crystal	symmetry	system	functional	remark	result
In4PAs3	Cmm2	+3.6% biaxial strain in the (100) plane	LDA	-	strain energy per atom 24.21 meV atom⁻¹; mean in-plane stress σ∥ (positive = tensile) 3.938 GPa
Al3O6Y	R3	under uniaxial strain of +2.4% in the [0001] direction, other dimensions fixed	PET-OMAD-S (machine-learned potential)	-	strain energy per atom 5.372 meV atom⁻¹; uniaxial tensile stress (negative in compression) 7.323 GPa
AlAs4GaIn2	Pm	(001) in-plane biaxial strain of +2%	PBE	-	strain energy per atom 6.870 meV atom⁻¹; mean in-plane stress σ∥ (positive = tensile) 2.147 GPa
ZrSiC2	P63mc	-0.75% biaxial strain in the (0001) plane	PET-OMAD-S (machine-learned potential)	-	strain energy per atom 1.332 meV atom⁻¹; mean in-plane stress σ∥ (positive = tensile) -2.123 GPa
Ge3Si2Sn	I-4m2	(001) in-plane biaxial strain of +1.5%	PBE	-	strain energy per atom 3.950 meV atom⁻¹; mean in-plane stress σ∥ (positive = tensile) 1.682 GPa
orthorhombic zinc germanium dinitride	Pna2_1	(001) in-plane biaxial strain of +3%	PET-OMAD-S (machine-learned potential)	-	strain energy per atom 23.16 meV atom⁻¹; mean in-plane stress σ∥ (positive = tensile) 10.37 GPa
AlN7Sc4Y2	Imm2	under uniaxial strain of +3% in the [100] direction, other dimensions fixed	PBE	-	strain energy per atom 12.07 meV atom⁻¹; uniaxial tensile stress (negative in compression) 10.50 GPa
type-VIII clathrate elemental silicon	-	+3.6% axial strain in the [001] direction	SevenNet-l3i5 (machine-learned potential)	-	strain energy per atom 8.410 meV atom⁻¹; uniaxial tensile stress (negative in compression) 3.357 GPa
AlAs5Ga2In2	R3m	(0001) in-plane biaxial strain of +2%	PBEsol	-	strain energy per atom 7.761 meV atom⁻¹; mean in-plane stress σ∥ (positive = tensile) 2.474 GPa
monoclinic zirconium oxide	P2_1/c	(001) in-plane biaxial strain of +0.75%	rigid-ion Morse (force field)	-	strain energy per atom 2.198 meV atom⁻¹; mean in-plane stress σ∥ (positive = tensile) 3.973 GPa
ordered CdS0.5Se0.5	P3m1	-3.6% biaxial strain in (0001), no Poisson relaxation	Stillinger-Weber (force field)	-	strain energy per atom 31.64 meV atom⁻¹; mean in-plane stress σ∥ (positive = tensile) -5.685 GPa
ordered NbAs0.125P0.875	C2	under +1.5% shear between [100] and [010]	MACE-MPA-0 (machine-learned potential)	-	strain energy per atom 1.061 meV atom⁻¹; shearing stress (τ) 1.439 GPa
BaTiO3	Amm2	-1.2% biaxial strain in the (100) plane	rigid-ion Morse (force field)	doubtful	strain energy per atom 2.533 meV atom⁻¹; mean in-plane stress σ∥ (positive = tensile) -2.671 GPa
TaNb5Mo6Al4	C2	+1.2% biaxial strain in the (001) plane	r2SCAN	-	strain energy per atom 5.548 meV atom⁻¹; mean in-plane stress σ∥ (positive = tensile) 4.736 GPa
Al4CuRh	I422	-2% axial strain in the [110] direction	MACE-MPA-0 (machine-learned potential)	-	strain energy per atom 3.287 meV atom⁻¹; uniaxial tensile stress (negative in compression) -3.411 GPa
Li2Si	R-3m	-1% axial strain in the [0001] direction	MACE-MPA-0 (machine-learned potential)	-	strain energy per atom 0.557 meV atom⁻¹; uniaxial tensile stress (negative in compression) -1.052 GPa
HfO8Si3	C2/m	under +1.5% shear between [010] and [100]	SevenNet-l3i5 (machine-learned potential)	-	strain energy per atom 1.052 meV atom⁻¹; shearing stress (τ) 2.475 GPa
CN5NbTa4W	Pm	+2.25% axial strain in the [010] direction	SevenNet-0 (machine-learned potential)	-	strain energy per atom 5.765 meV atom⁻¹; uniaxial tensile stress (negative in compression) 6.996 GPa
Zr2TiSiO8	I-4m2	+2% biaxial strain in the (001) plane, other dimensions held	PBE	-	strain energy per atom 10.76 meV atom⁻¹; mean in-plane stress σ∥ (positive = tensile) 7.262 GPa
ordered Ga0.5Al0.5Te	-	isolated sheet, isotropic in-plane strain of +0.8%	MACE-MPA-0 (machine-learned potential)	-	strain energy per atom 1.026 meV atom⁻¹; mean normal membrane stress (tension positive) 0.544 N/m
CdS	P63mc	+0.5% biaxial strain in the (10-10) plane	SevenNet-l3i5 (machine-learned potential)	-	strain energy per atom 0.287 meV atom⁻¹; mean in-plane stress σ∥ (positive = tensile) 0.352 GPa
CuAu-ordered GaInP2	P-4m2	+0.8% biaxial strain in the (001) plane	GFN1-xTB (tight binding)	-	strain energy per atom 0.904 meV atom⁻¹; mean in-plane stress σ∥ (positive = tensile) 0.738 GPa
AlGa5N6	Cm	(001) in-plane biaxial strain of +0.8%	PET-OMAD-S (machine-learned potential)	-	strain energy per atom 1.495 meV atom⁻¹; mean in-plane stress σ∥ (positive = tensile) 2.645 GPa
ordered Bi2S1.5Te1.5	R3m	+1% axial strain in the [1-100] direction	PBE+D3(BJ)	-	strain energy per atom 0.538 meV atom⁻¹; uniaxial tensile stress (negative in compression) 0.605 GPa
Ag2NiSn	P4/nmm	(110) in-plane biaxial strain of +2%	PET-MAD-S 1.6 (machine-learned potential)	-	strain energy per atom 3.007 meV atom⁻¹; mean in-plane stress σ∥ (positive = tensile) 1.521 GPa
γ-copper monobromide	-	(001) in-plane biaxial strain of +3%	PBEsol	-	strain energy per atom 4.105 meV atom⁻¹; mean in-plane stress σ∥ (positive = tensile) 1.022 GPa
HfSi2O6	C222	+2% uniaxial strain along [010]	MACE-MPA-0+D3(BJ) (machine-learned potential)	-	strain energy per atom 1.482 meV atom⁻¹; uniaxial tensile stress (negative in compression) 1.462 GPa
CoFe2Pd	P4/mmm	under +3% shear between [100] and [001]	SevenNet-0 (machine-learned potential)	-	strain energy per atom 3.045 meV atom⁻¹; shearing stress (τ) 2.619 GPa
C3Nb4Ta2	P-3m1	-0.75% axial strain in the [1-100] direction	rev-vdW-DF2	-	strain energy per atom 0.579 meV atom⁻¹; uniaxial tensile stress (negative in compression) -1.934 GPa
ordered Al0.75In0.25As	P-43m	-1% axial strain in the [110] direction	r2SCAN	-	strain energy per atom 0.808 meV atom⁻¹; uniaxial tensile stress (negative in compression) -1.082 GPa
NbO2	C2/m	-4.5% uniaxial strain along [001]	PBE	-	strain energy per atom 15.14 meV atom⁻¹; uniaxial tensile stress (negative in compression) -7.586 GPa
Bi2Sb4Se6Te3	-	isolated sheet, isotropic in-plane strain of -2.4%	PET-OMat-S (machine-learned potential)	-	strain energy per atom 7.607 meV atom⁻¹; mean normal membrane stress (tension positive) -1.659 N/m